Computed values

Au5Sn on AlP(001) was studied in r2SCAN, where its interface energy equals 0.32 J/m². ErSi in contact with Si(111), with Te segregated at the interface was studied in r2SCAN, where its interface energy equals 0.92 J/m².